{"formula": "PbAlAsSe", "sg": "P4/mmm", "xc": "r2SCAN meta-GGA", "calculated band gap [eV]": 0.00}
{"formula": "monoclinic Li6Hf2O7", "sg": "C2/c, no. 15", "case": "+1.2% axial strain in the [100] direction", "xc": "DFT (PBE)", "hole mass (harmonic mean over directions) [m_e]": 1.226, "energy relative to the unstrained cell [meV/atom]": 0.788, "uniaxial stress, positive in tension [GPa]": 2.250}
{"formula": "trigonal WReSe3Te", "sg": "P3m1, no. 156", "xc": "r2SCAN meta-GGA", "net magnetic moment [μB/atom]": 0.15}
{"formula": "tetragonal Rb2SnPbI6", "sg": "P4/mmm, no. 123", "xc": "DFT (PBEsol)", "shear modulus (Hill average) [GPa]": 7.44, "Young's modulus (Hill average) [GPa]": 19.57, "elastic constant C11 [GPa]": 27.82, "elastic constant C12 [GPa]": 21.16, "elastic constant C13 [GPa]": 4.42, "elastic constant C33 [GPa]": 44.11}
{"formula": "orthorhombic Cs2LiTe3", "sg": "Cmcm, no. 63", "xc": "PET-OMat-S (machine-learned potential)", "volume [Å³/atom]": 48.1}
{"formula": "monoclinic PbCd6HgSe8", "sg": "Pm, no. 6", "case": "+1.5% isotropic strain within the (001) plane", "xc": "DFT (PBEsol)", "energy relative to the unstrained cell [meV/atom]": 2.290, "mean in-plane stress, positive in tension [GPa]": 0.895}
{"formula": "rhombohedral LaFeCrO4", "sg": "R3m, no. 160", "xc": "PET-OMat-S (machine-learned potential)", "elastic constant C44 [GPa]": 57.76}
{"formula": "hexagonal In2GaAlO6", "sg": "P-6m2, no. 187", "case": "6 GPa", "xc": "RPBE", "calculated smallest direct gap [eV]": 2.035}
{"formula": "face-centered cubic tantalum", "xc": "r2SCAN meta-GGA", "density of states within about 0.2 eV of the Fermi level [states/eV per atom]": 1.101, "mean Fermi velocity [10⁵ m/s]": 5.858, "energy relative to the bcc structure [meV/atom]": 240.9}
{"formula": "trigonal Cd3BeS2Se2", "sg": "P3m1, no. 156", "xc": "RPBE", "remark": "doubtful", "elastic constant C11 [GPa]": 52.25, "elastic constant C12 [GPa]": 46.80, "elastic constant C13 [GPa]": 35.68, "elastic constant C33 [GPa]": 105.7, "elastic constant C44 [GPa]": 14.18}
{"formula": "monoclinic scandium niobate", "sg": "P2_1, no. 4", "xc": "MACE-MPA-0 (machine-learned potential)", "shear modulus (Hill average) [GPa]": 79.07, "Young's modulus (Hill average) [GPa]": 208.5, "Poisson's ratio (Hill average)": 0.319, "longitudinal speed of sound in a polycrystal [km/s]": 7.760, "transverse speed of sound in a polycrystal [km/s]": 4.005, "elastic Debye temperature [K]": 594.3}
{"formula": "8H-silicon carbide", "case": "+0.8% axial strain in the [1-100] direction", "measured": "SiC (6H, P63mc): hole mass = 1 m_e (p-type, Hall measurements)", "xc": "GFN1-xTB (tight binding)", "hole mass (harmonic mean over directions) [m_e]": 0.923}